Calculated properties

| Crystal | Symmetry | Functional | Remark | Enthalpy of mixing ΔH_mix from the Pm end members SiGe and SiC [meV atom⁻¹] |
|---|---|---|---|---|
| Si6GeC5 | Pm | PET-OMat-S (machine-learned potential) | - | -41.18 |
| Si2GeC | Pm | r²SCAN | doubtful: it includes the strain energy of another functional's geometry | 33.96 |